[r2SCAN meta-GGA] Y2Pt4CuGe3 (P-4m2): N(EF) including spin-orbit coupling = 0.48 per eV per atom